First-principles data

DFT-PBEsol predicts that tetragonal Ba$_4$Sb$_2$O in I4/mmm, no. 139 (constrained to the Sr$_4$Sb$_2$O lattice) (remark: doubtful: the gap is so narrow that the bands may be crossed or inverted) has a calculated bandgap energy of 0.04 eV.